Computed values

[PBEsol] Hg5SeTe4 in R3m, on the lattice of Cd5SeTe4: mean nearest-neighbour (NN) spacing = 2.761 Å, mean distance between the mercury site and the 4 closest atoms = 2.782 Å
[PBE] orthorhombic ordered Ge0.25Si0.75 in Fmm2, no. 42, (100) biaxial strain, ε_∥ = +2%, ε_⊥ = 0: mean nearest-neighbour (NN) spacing = 2.411 Å, d_min(Ge–first shell) = 2.437 Å, first-shell Ge bond distance (max.) = 2.494 Å
[PBEsol] tetragonal ZrGa3 in I4/mmm, no. 139, in the unit cell of TaGa3: mean nearest-neighbour (NN) spacing = 2.671 Å, mean distance between the zirconium site and the 12 closest atoms = 2.802 Å
[PBEsol] orthorhombic NaAuCl2 in Amm2, no. 38, in the unit cell of NaAgCl2: mean nearest-neighbour (NN) spacing = 2.623 Å, mean distance between the gold site and the 5 closest atoms = 2.676 Å
[PBEsol] Ge2TeS2Se, two-dimensional crystal: mean nearest-neighbour (NN) spacing = 2.475 Å, vertical distance between the top and bottom atoms = 3.301 Å, unit-cell edge length a = 3.441 Å, cell length b = 6.243 Å, mean distance between the germanium site and the 6 closest atoms = 2.550 Å
[PBEsol] elpasolite cesium lithium lanthanum chloride in Fm-3m, no. 225, +1.5% shear deformation between [001] and [110]: mean nearest-neighbour (NN) spacing = 2.805 Å, d_min(La–first shell) = 2.741 Å, first-shell La bond distance (max.) = 2.741 Å
[PBEsol] Ti3SnSe8, two-dimensional crystal, biaxial in-plane strain ε = -1%: mean nearest-neighbour (NN) spacing = 2.556 Å, vertical distance between the top and bottom atoms = 3.158 Å, d_min(Ti–first shell) = 2.545 Å, first-shell Ti bond distance (max.) = 2.546 Å
[PBEsol] orthorhombic Pb2Hg2SeSTe2 in Pmm2, no. 25, in the unit cell of Cd2Hg2SeSTe2: mean nearest-neighbour (NN) spacing = 2.632 Å, mean distance between the lead site and the 4 closest atoms = 2.856 Å
[PBEsol] orthorhombic TaW in Cmmm, no. 65, +3% axial strain along [100] at fixed cross-section: mean nearest-neighbour (NN) spacing = 2.797 Å, d_min(W–first shell) = 2.797 Å, first-shell W bond distance (max.) = 2.817 Å
[PBE] cubic potassium trifluoromagnesate in Pm-3m, no. 221, in the unit cell of KMnF3: mean nearest-neighbour (NN) spacing = 2.293 Å, mean distance between the magnesium site and the 6 closest atoms = 2.117 Å
[PBEsol] orthorhombic W2MoSi6 in Fmmm, no. 69, +1.5% axial strain along [001] at fixed cross-section: mean nearest-neighbour (NN) spacing = 2.589 Å, d_min(Mo–first shell) = 2.605 Å, first-shell Mo bond distance (max.) = 2.633 Å
[PBE] hexagonal vanadium(III) nitride in P-6m2, no. 187, in the unit cell of TaN: mean nearest-neighbour (NN) spacing = 2.236 Å, mean distance between the vanadium site and the 6 closest atoms = 2.236 Å
[PBE] trigonal GeSi5 in P3m1, no. 156, (0001) biaxial strain, ε_∥ = +2%, ε_⊥ = 0: mean nearest-neighbour (NN) spacing = 2.409 Å, d_min(Ge–first shell) = 2.434 Å, first-shell Ge bond distance (max.) = 2.460 Å
[PBEsol] rutile SnO2 in P42/mnm, +1.5% uniaxial strain along [100], other dimensions held: mean nearest-neighbour (NN) spacing = 2.072 Å, d_min(O–first shell) = 2.072 Å, first-shell O bond distance (max.) = 2.079 Å
[PBE] ScAsSe2Te, sheet, on the lattice of ScSbSe2Te: mean nearest-neighbour (NN) spacing = 2.780 Å, vertical distance between the top and bottom atoms = 6.366 Å, mean distance between the arsenic site and the 6 closest atoms = 2.812 Å
[r2SCAN] ThPt2 in Fd-3m, on the lattice of ThIr2: mean nearest-neighbour (NN) spacing = 2.870 Å, mean distance between the platinum site and the 6 closest atoms = 2.713 Å